Simulation summary

A (001)-oriented surface of potassium zinc tungsten oxide K4ZnW3O12 (P2_12_12_1) was studied in r2SCAN, where its specific surface energy equals 0.1 J m⁻².